Calculated properties

crystal; space group; theory; heat of formation [eV/atom]
AgScSe2; R-3m; rMS-RPBEl; -1.01